Task: estimate the r2SCAN result for AcNaH$_2$F$_6$ (C2/c, #15).
Answer: number of 2p electrons per fluorine atom in filled states 5.6 and centre of gravity of the occupied F 2p states with respect to the top of the valence band -1.39 eV

Task: estimate the r2SCAN result for Rh$_4$Mg$_3$Sb (R$\bar{3}$m, #166).
Answer: number of 4d electrons per rhodium atom in filled states 8.8, Rh 4d-band center vs. E$_F$ (occupied states) -2.40 eV, number of 5s electrons per antimony atom in filled states 1.5, Sb 5s-band center vs. E$_F$ (occupied states) -10.95 eV, number of 5p electrons per antimony atom in filled states 3.4 and Sb 5p-band center vs. E$_F$ (occupied states) -4.99 eV

Q: What does r2SCAN+rVV10 give for Al$_4$GaSb$_5$ (Imm2, #44)?
A: The number of 5p electrons per antimony atom in filled states is 3.6 and the centre of gravity of the occupied Sb 5p states with respect to the top of the valence band is -2.65 eV.

Q: What does r2SCAN give for Zn$_2$Pd$_5$ScCa$_2$ (P4/mbm, #127)?
A: The number of 3d electrons per scandium atom in filled states is 1.7, the Sc 3d-band center vs. E$_F$ (occupied states) is -2.14 eV, the number of 4d electrons per palladium atom in filled states is 9.5, the Pd 4d-band center vs. E$_F$ (occupied states) is -3.08 eV, the number of 3d electrons per zinc atom in filled states is 10 and the Zn 3d-band center vs. E$_F$ (occupied states) is -7.51 eV.

Q: What does r2SCAN give for InZn$_5$Ba$_2$ (Cmcm, #63)?
A: The number of 5p electrons per indium atom in filled states is 3.2 and the In 5p-band center vs. E$_F$ (occupied states) is -1.50 eV.

Task: estimate the r2SCAN result for Th3P4-type Pa$_3$As$_4$.
Answer: number of 6d electrons per protactinium atom in filled states 2.9, number of 5f electrons per protactinium atom in filled states 1.7, Pa 5f-band center vs. E$_F$ (occupied states) -1.26 eV, number of 4s electrons per arsenic atom in filled states 1.4, As 4s-band center vs. E$_F$ (occupied states) -10.97 eV and number of 4p electrons per arsenic atom in filled states 3.3

Q: What does r2SCAN give for TiNb2Sn (P4/mmm)?
A: The number of 3d electrons per titanium atom in filled states is 2.9, the Ti 3d-band center vs. E$_F$ (occupied states) is -1.51 eV, the number of 4d electrons per niobium atom in filled states is 4.4, the Nb 4d-band center vs. E$_F$ (occupied states) is -1.90 eV, the number of 5s electrons per tin atom in filled states is 1.2 and the Sn 5s-band center vs. E$_F$ (occupied states) is -8.54 eV.

Q: What does r2SCAN give for PtSr$_2$GeN (P2$_1$/m, #11)?
A: The number of 5d electrons per platinum atom in filled states is 9.3, the Pt 5d-band center vs. E$_F$ (occupied states) is -3.28 eV, the number of 4s electrons per germanium atom in filled states is 1.4, the Ge 4s-band center vs. E$_F$ (occupied states) is -8.82 eV, the number of 4p electrons per germanium atom in filled states is 2.6 and the Ge 4p-band center vs. E$_F$ (occupied states) is -3.71 eV.

Task: estimate the r2SCAN result for CaNi2CuGa4 (R-3m).
Answer: number of 4p electrons per gallium atom in filled states 2.5 and Ga 4p-band center vs. E$_F$ (occupied states) -3.60 eV

Task: estimate the r2SCAN result for Mg$_4$P$_2$O (I4/mmm, #139).
Answer: number of 3p electrons per phosphorus atom in filled states 5.0, centre of gravity of the occupied P 3p states with respect to the top of the valence band -1.87 eV, number of 2p electrons per oxygen atom in filled states 5.5 and centre of gravity of the occupied O 2p states with respect to the top of the valence band -5.12 eV

Task: estimate the r2SCAN result for SnGa$_8$In$_6$ (R$\bar{3}$, #148).
Answer: number of 4p electrons per gallium atom in filled states 2.0, Ga 4p-band center vs. E$_F$ (occupied states) -3.33 eV, number of 5s electrons per tin atom in filled states 1.5, Sn 5s-band center vs. E$_F$ (occupied states) -6.83 eV, number of 5p electrons per tin atom in filled states 2.4 and Sn 5p-band center vs. E$_F$ (occupied states) -2.70 eV

Task: estimate the r2SCAN+rVV10 result for C$_5$H$_4$N$_4$S (Ibam, #72).
Answer: number of 3p electrons per sulfur atom in filled states 4.4 and centre of gravity of the occupied S 3p states with respect to the top of the valence band -1.25 eV

Q: What does r2SCAN give for RbLiBi2Mo4O16 (C2/c)?
A: The number of 4p electrons per rubidium atom in filled states is 6.0, the centre of gravity of the occupied Rb 4p states with respect to the top of the valence band is -7.83 eV, the number of 6s electrons per bismuth atom in filled states is 1.8, the centre of gravity of the occupied Bi 6s states with respect to the top of the valence band is -7.93 eV, the number of 6p electrons per bismuth atom in filled states is 1.1 and the centre of gravity of the occupied Bi 6p states with respect to the top of the valence band is -4.09 eV.

Task: estimate the r2SCAN+rVV10 result for Sr$_6$P$_3$S (P2$_1$/c, #14).
Answer: number of 3p electrons per phosphorus atom in filled states 4.9, P 3p-band center vs. E$_F$ (occupied states) -2.25 eV, number of 3p electrons per sulfur atom in filled states 5.4 and S 3p-band center vs. E$_F$ (occupied states) -4.31 eV

Q: What does r2SCAN give for NbTa$_2$Na$_3$N$_6$ (C2/m, #12)?
A: The number of 5d electrons per tantalum atom in filled states is 2.6, the centre of gravity of the occupied Ta 5d states with respect to the top of the valence band is -3.85 eV, the number of 4d electrons per niobium atom in filled states is 2.8, the centre of gravity of the occupied Nb 4d states with respect to the top of the valence band is -3.85 eV, the number of 2p electrons per nitrogen atom in filled states is 4.2 and the centre of gravity of the occupied N 2p states with respect to the top of the valence band is -2.70 eV.

Q: What does r2SCAN give for NiAu3 (P4/mmm)?
A: The number of 3d electrons per nickel atom in filled states is 8.9, the Ni 3d-band center vs. E$_F$ (occupied states) is -1.29 eV, the number of 5d electrons per gold atom in filled states is 9.7 and the Au 5d-band center vs. E$_F$ (occupied states) is -4.43 eV.

Task: estimate the r2SCAN result for In$_3$Pd$_2$Y (Immm, #71).
Answer: number of 5p electrons per indium atom in filled states 2.0 and In 5p-band center vs. E$_F$ (occupied states) -3.03 eV

Task: estimate the r2SCAN result for SnGa$_2$Rh$_5$La$_2$ (P4/mbm, #127).
Answer: number of 5p electrons per tin atom in filled states 2.7 and Sn 5p-band center vs. E$_F$ (occupied states) -3.16 eV

Q: What does r2SCAN give for Ca2Rh4PdSb3 (P-4m2)?
A: The number of 4d electrons per rhodium atom in filled states is 8.6, the Rh 4d-band center vs. E$_F$ (occupied states) is -2.56 eV, the number of 4d electrons per palladium atom in filled states is 9.4, the Pd 4d-band center vs. E$_F$ (occupied states) is -2.85 eV, the number of 5s electrons per antimony atom in filled states is 1.6 and the Sb 5s-band center vs. E$_F$ (occupied states) is -10.33 eV.

Q: What does r2SCAN give for TaIrZnO$_6$ (P4$_2$nm, #102)?
A: The number of 3d electrons per zinc atom in filled states is 9.9, the centre of gravity of the occupied Zn 3d states with respect to the top of the valence band is -5.06 eV, the number of 5d electrons per iridium atom in filled states is 6.3, the centre of gravity of the occupied Ir 5d states with respect to the top of the valence band is -4.25 eV, the number of 5d electrons per tantalum atom in filled states is 2.3 and the centre of gravity of the occupied Ta 5d states with respect to the top of the valence band is -4.96 eV.

Task: estimate the r2SCAN result for IrInO$_4$ (I4$_1$md, #109).
Answer: number of 2p electrons per oxygen atom in filled states 4.8 and O 2p-band center vs. E$_F$ (occupied states) -3.81 eV

Q: What does r2SCAN give for Ni$_3$Mg$_2$Ge$_2$ (Pmma, #51)?
A: The number of 3d electrons per nickel atom in filled states is 9.0, the Ni 3d-band center vs. E$_F$ (occupied states) is -2.05 eV, the number of 4s electrons per germanium atom in filled states is 1.6, the Ge 4s-band center vs. E$_F$ (occupied states) is -9.38 eV, the number of 4p electrons per germanium atom in filled states is 3.6 and the Ge 4p-band center vs. E$_F$ (occupied states) is -3.70 eV.

Q: What does r2SCAN+rVV10 give for BiLa$_3$N (Pm$\bar{3}$m, #221)?
A: The number of 6p electrons per bismuth atom in filled states is 3.5, the Bi 6p-band center vs. E$_F$ (occupied states) is -2.94 eV, the number of 2p electrons per nitrogen atom in filled states is 3.9 and the N 2p-band center vs. E$_F$ (occupied states) is -3.30 eV.

Task: estimate the r2SCAN result for Sn$_3$AuBa$_2$ (Fmmm, #69).
Answer: number of 5p electrons per tin atom in filled states 3.3 and Sn 5p-band center vs. E$_F$ (occupied states) -2.34 eV

Task: estimate the r2SCAN+rVV10 result for Tl2BeSnTe4 (I-42m).
Answer: number of 6s electrons per thallium atom in filled states 1.9, centre of gravity of the occupied Tl 6s states with respect to the top of the valence band -4.88 eV, number of 6p electrons per thallium atom in filled states 1.1, number of 5s electrons per tin atom in filled states 1.4, centre of gravity of the occupied Sn 5s states with respect to the top of the valence band -7.78 eV and number of 5p electrons per tin atom in filled states 2.2

Task: estimate the r2SCAN+rVV10 result for AgLaCaTe$_2$Se (Cmcm, #63).
Answer: number of 4d electrons per silver atom in filled states 9.8, centre of gravity of the occupied Ag 4d states with respect to the top of the valence band -4.30 eV, number of 5d electrons per lanthanum atom in filled states 2.0, number of 4f electrons per lanthanum atom in filled states 0.2, centre of gravity of the occupied La 4f states with respect to the top of the valence band -1.34 eV and number of 5s electrons per tellurium atom in filled states 1.8

Q: What does r2SCAN give for BiNi$_2$LaAs (P4/nmm, #129)?
A: The number of 6s electrons per bismuth atom in filled states is 1.6, the Bi 6s-band center vs. E$_F$ (occupied states) is -11.59 eV, the number of 6p electrons per bismuth atom in filled states is 3.6, the Bi 6p-band center vs. E$_F$ (occupied states) is -3.49 eV, the number of 4s electrons per arsenic atom in filled states is 1.6 and the As 4s-band center vs. E$_F$ (occupied states) is -11.54 eV.

Task: estimate the r2SCAN+rVV10 result for Rb3NdTb2S6 (C2/m).
Answer: number of 4p electrons per rubidium atom in filled states 6.0, centre of gravity of the occupied Rb 4p states with respect to the top of the valence band -10.05 eV, number of 5d electrons per neodymium atom in filled states 1.8, number of 5d electrons per terbium atom in filled states 1.8, number of 3p electrons per sulfur atom in filled states 4.9 and centre of gravity of the occupied S 3p states with respect to the top of the valence band -1.33 eV

Q: What does r2SCAN give for La3Mg3Pt2In (P-62m)?
A: The number of 5s electrons per indium atom in filled states is 1.4, the In 5s-band center vs. E$_F$ (occupied states) is -5.94 eV, the number of 5p electrons per indium atom in filled states is 3.3 and the In 5p-band center vs. E$_F$ (occupied states) is -1.90 eV.

Task: estimate the r2SCAN result for CrScC$_2$ (P6$_3$/mmc, #194).
Answer: number of 3d electrons per scandium atom in filled states 1.8, Sc 3d-band center vs. E$_F$ (occupied states) -3.36 eV, number of 3d electrons per chromium atom in filled states 5.0, Cr 3d-band center vs. E$_F$ (occupied states) -3.04 eV, number of 2p electrons per carbon atom in filled states 3.3 and C 2p-band center vs. E$_F$ (occupied states) -5.14 eV

Q: What does r2SCAN+rVV10 give for Cs2Se2Cl (C2/m)?
A: The number of 5p electrons per cesium atom in filled states is 6.0, the Cs 5p-band center vs. E$_F$ (occupied states) is -8.53 eV, the number of 4p electrons per selenium atom in filled states is 4.4, the number of 3p electrons per chlorine atom in filled states is 5.8 and the Cl 3p-band center vs. E$_F$ (occupied states) is -2.60 eV.

Q: What does r2SCAN+rVV10 give for C$_5$H$_6$N$_4$O$_3$ (P2$_1$/c, #14)?
A: The number of 2p electrons per carbon atom in filled states is 2.2, the centre of gravity of the occupied C 2p states with respect to the top of the valence band is -6.54 eV, the number of 1s electrons per hydrogen atom in filled states is 0.6, the centre of gravity of the occupied H 1s states with respect to the top of the valence band is -6.98 eV, the number of 2p electrons per oxygen atom in filled states is 4.5 and the centre of gravity of the occupied O 2p states with respect to the top of the valence band is -4.12 eV.